Computed values

Q: What does PBE+D3(BJ) give for Be1 Br1 Cl1 (space group Pbam, No. 55) (-3% uniaxial strain along [001], other dimensions held)?
A: The mean distance to the closest neighbouring atom is 2.072 Å, the shortest Br nearest-neighbour distance is 2.178 Å and the maximum distance from Br to its first-shell neighbors is 2.178 Å.

Task: estimate the PBE result for hexagonal-diamond Ge (space group P6_3/mmc, No. 194) (+4.5% shear strain between [1-100] and [0001]).
Answer: mean distance to the closest neighbouring atom 2.482 Å, shortest Ge nearest-neighbour distance 2.479 Å and maximum distance from Ge to its first-shell neighbors 2.509 Å

Q: What does PBEsol give for H2 K1 Na1 O2 (space group Pm, No. 6) (on the lattice of RbNaH2O2)?
A: The mean distance to the closest neighbouring atom is 1.489 Å and the average distance from the K site to its 15 nearest neighbors is 3.076 Å.

Q: What does PBE+D3(BJ) give for a 2D form of ordered HfS0.5Se1.5 (on the lattice of Pt2SSe3)?
A: The mean distance to the closest neighbouring atom is 2.605 Å, the height difference Δz between the highest and lowest atoms is 9.221 Å and the average distance from the Hf site to its 6 nearest neighbors is 2.639 Å.

Q: What does PBE+D3(BJ) give for SiS2-type BeBr2 (-3.6% uniaxial strain along [001], other dimensions held)?
A: The mean distance to the closest neighbouring atom is 2.179 Å, the shortest Be nearest-neighbour distance is 2.179 Å and the maximum distance from Be to its first-shell neighbors is 2.179 Å.

Task: estimate the PBE result for CaMnBi2 (space group P4/nmm) (+1.5% shear strain between [110] and [001]) (remark: not the ground state).
Answer: mean distance to the closest neighbouring atom 3.056 Å, shortest Mn nearest-neighbour distance 2.815 Å and maximum distance from Mn to its first-shell neighbors 2.815 Å

Task: estimate the PBEsol result for Pb2ScNbO6 (space group Amm2) (on the lattice of Pb2InNbO6).
Answer: mean distance to the closest neighbouring atom 2.033 Å and average distance from the Sc site to its 6 nearest neighbors 2.129 Å

Task: estimate the PBE result for a 2D form of O1 Pb1 (+3% biaxial strain in its plane).
Answer: mean distance to the closest neighbouring atom 2.380 Å, height difference Δz between the highest and lowest atoms 2.296 Å, shortest Pb nearest-neighbour distance 2.380 Å and maximum distance from Pb to its first-shell neighbors 2.380 Å

Task: estimate the PBE result for Al6 Co1 Ni5 (space group P2/m, No. 10) (-2.4% biaxial strain in the (001) plane, other dimensions held).
Answer: mean distance to the closest neighbouring atom 2.441 Å, shortest Co nearest-neighbour distance 2.429 Å and maximum distance from Co to its first-shell neighbors 2.464 Å

Q: What does r²SCAN give for As1 B1 O4 (space group P3_121, No. 152) (on the lattice of BPO4)?
A: The mean distance to the closest neighbouring atom is 1.494 Å and the average distance from the As site to its 4 nearest neighbors is 1.679 Å.

Q: What does PBE give for Al4 Ni3 Pt1 (space group P4/mmm, No. 123) (+2.4% biaxial strain in the (001) plane, other dimensions held)?
A: The mean distance to the closest neighbouring atom is 2.574 Å, the shortest Pt nearest-neighbour distance is 2.698 Å and the maximum distance from Pt to its first-shell neighbors is 3.126 Å.

Q: What does r²SCAN give for Fe1 Pd1 Si4 (space group R-3m, No. 166) (-2.25% biaxial strain in the (0001) plane, other dimensions held)?
A: The mean distance to the closest neighbouring atom is 2.278 Å, the shortest Si nearest-neighbour distance is 2.214 Å and the maximum distance from Si to its first-shell neighbors is 2.708 Å.

Task: estimate the PBEsol result for a 2D form of Nb1 Te4 W1 (+2% biaxial strain in its plane).
Answer: mean distance to the closest neighbouring atom 2.737 Å, height difference Δz between the highest and lowest atoms 3.770 Å, shortest Te nearest-neighbour distance 2.715 Å and maximum distance from Te to its first-shell neighbors 2.813 Å

Q: What does r²SCAN give for a 2D form of Cu1 F2 (+2.4% biaxial strain in its plane)?
A: The mean distance to the closest neighbouring atom is 1.911 Å, the height difference Δz between the highest and lowest atoms is 1.813 Å, the shortest F nearest-neighbour distance is 1.911 Å and the maximum distance from F to its first-shell neighbors is 1.929 Å.

Q: What does PBE give for Mn3Co3Ga2 (space group R-3m) (+2.4% biaxial strain in the (0001) plane, other dimensions held) (remark: doubtful)?
A: The mean distance to the closest neighbouring atom is 2.506 Å, the shortest Co nearest-neighbour distance is 2.468 Å and the maximum distance from Co to its first-shell neighbors is 2.565 Å.

Q: What does PBE give for Fe1 Ni1 Pd1 Pt1 (space group Pmmm, No. 47) (-3.6% biaxial strain in the (010) plane, other dimensions held)?
A: The mean distance to the closest neighbouring atom is 2.572 Å, the shortest Pd nearest-neighbour distance is 2.572 Å and the maximum distance from Pd to its first-shell neighbors is 2.679 Å.

Q: What does PBE give for Cl1 H1 Na2 (space group R-3m, No. 166) (+1% biaxial strain in the (10-10) plane, other dimensions held)?
A: The mean distance to the closest neighbouring atom is 2.629 Å, the shortest Na nearest-neighbour distance is 2.576 Å and the maximum distance from Na to its first-shell neighbors is 2.790 Å.

Task: estimate the PBE result for GeSiO4 (space group Cm) (-3% biaxial strain in the (100) plane, other dimensions held).
Answer: mean distance to the closest neighbouring atom 1.667 Å, shortest Si nearest-neighbour distance 1.627 Å and maximum distance from Si to its first-shell neighbors 1.650 Å

Task: estimate the PBE result for Li2 Nb1 O4 Zn1 (space group P-6m2, No. 187) (on the lattice of Li2ZnVO4).
Answer: mean distance to the closest neighbouring atom 1.919 Å and average distance from the Nb site to its 5 nearest neighbors 1.944 Å

Q: What does PBE give for Ga1 Lu1 O3 (space group P6_3/mmc, No. 194) (+1.5% shear strain between [0001] and [11-20])?
A: The mean distance to the closest neighbouring atom is 2.010 Å, the shortest O nearest-neighbour distance is 1.931 Å and the maximum distance from O to its first-shell neighbors is 2.010 Å.

Task: estimate the PBEsol result for Ga2 In1 O6 Y1 (space group R32, No. 155) (on the lattice of YInAl2O6).
Answer: mean distance to the closest neighbouring atom 1.946 Å and average distance from the Ga site to its 6 nearest neighbors 1.916 Å

Task: estimate the PBEsol result for MoAs (space group I41md) (+1% biaxial strain in the (001) plane, other dimensions held).
Answer: mean distance to the closest neighbouring atom 2.555 Å, shortest Mo nearest-neighbour distance 2.555 Å and maximum distance from Mo to its first-shell neighbors 2.563 Å

Q: What does PBE give for O1 Ti2 Zr1 (space group Cmmm, No. 65) (+1.8% shear strain between [001] and [100])?
A: The mean distance to the closest neighbouring atom is 2.240 Å, the shortest Ti nearest-neighbour distance is 2.085 Å and the maximum distance from Ti to its first-shell neighbors is 2.099 Å.

Task: estimate the PBEsol result for zinc-blende GaP (space group F-43m) (+2% biaxial strain in the (110) plane, other dimensions held).
Answer: mean distance to the closest neighbouring atom 2.377 Å, shortest Ga nearest-neighbour distance 2.377 Å and maximum distance from Ga to its first-shell neighbors 2.393 Å

Task: estimate the PBEsol result for a sheet of InSc3SeTe5.
Answer: mean distance to the closest neighbouring atom 2.832 Å, height difference Δz between the highest and lowest atoms 7.470 Å, unit-cell parameter a 3.800 Å, unit-cell parameter b 13.80 Å and average distance from the In site to its 7 nearest neighbors 3.158 Å

Q: What does PBEsol give for a 2D form of Mo1 O5 V1 (-2% uniaxial strain in its plane, at right angles to a shortest lattice vector)?
A: The mean distance to the closest neighbouring atom is 1.713 Å, the height difference Δz between the highest and lowest atoms is 6.306 Å, the shortest Mo nearest-neighbour distance is 1.773 Å, the maximum distance from Mo to its first-shell neighbors is 1.773 Å and the in-plane transverse strain is -0.271 %.

Q: What does r²SCAN give for ordered ZnS0.75Te0.25 (space group Cm, No. 8) (-3% biaxial strain in the (001) plane, other dimensions held)?
A: The mean distance to the closest neighbouring atom is 2.329 Å, the shortest Zn nearest-neighbour distance is 2.279 Å and the maximum distance from Zn to its first-shell neighbors is 2.531 Å.

Task: estimate the PBE+D3(BJ) result for Sn2S3Se (space group P3m1) (+1% biaxial strain in the (0001) plane, other dimensions held).
Answer: mean distance to the closest neighbouring atom 2.623 Å, shortest Sn nearest-neighbour distance 2.603 Å and maximum distance from Sn to its first-shell neighbors 2.699 Å

Task: estimate the PBE result for Mo1 N2 Ti1 (space group P3m1, No. 156) (+2.4% biaxial strain in the (0001) plane, other dimensions held).
Answer: mean distance to the closest neighbouring atom 2.181 Å, shortest Mo nearest-neighbour distance 2.212 Å and maximum distance from Mo to its first-shell neighbors 2.238 Å

Q: What does r²SCAN give for Al7 Cu2 Ru5 (space group P4/mmm, No. 123) (+2.4% biaxial strain in the (001) plane, other dimensions held)?
A: The mean distance to the closest neighbouring atom is 2.593 Å, the shortest Ru nearest-neighbour distance is 2.539 Å and the maximum distance from Ru to its first-shell neighbors is 3.094 Å.

Task: estimate the PBE result for Co1 Ni3 Si8 (space group P4/mmm, No. 123) (+2% biaxial strain in the (001) plane, other dimensions held).
Answer: mean distance to the closest neighbouring atom 2.360 Å, shortest Co nearest-neighbour distance 2.356 Å and maximum distance from Co to its first-shell neighbors 2.356 Å

Q: What does PBEsol give for C3 Ta2 V1 (space group Immm, No. 71) (+2.4% biaxial strain in the (100) plane, other dimensions held)?
A: The mean distance to the closest neighbouring atom is 2.184 Å, the shortest C nearest-neighbour distance is 2.177 Å and the maximum distance from C to its first-shell neighbors is 2.246 Å.